{"compound": "Cs2TlAs", "space_group": "Amm2", "method": "SevenNet-0 (machine-learned potential)", "remark": "doubtful: it relaxed to a cell whose proportions differ from the given one's by over 8%", "shear modulus (Hill average) [GPa]": 5.74, "Young's modulus (Hill average) [GPa]": 14.56, "Poisson's ratio (Hill average)": 0.268, "longitudinal speed of sound in a polycrystal [km/s]": 1.903, "transverse speed of sound in a polycrystal [km/s]": 1.071, "elastic Debye temperature [K]": 99.56}
{"compound": "Sc5AsTe4", "space_group": "Immm", "method": "MACE-MPA-0 (machine-learned potential)", "shear modulus (Hill average) [GPa]": 29.68, "Young's modulus (Hill average) [GPa]": 76.90, "Poisson's ratio (Hill average)": 0.295, "longitudinal speed of sound in a polycrystal [km/s]": 4.324, "transverse speed of sound in a polycrystal [km/s]": 2.330, "elastic Debye temperature [K]": 266.2}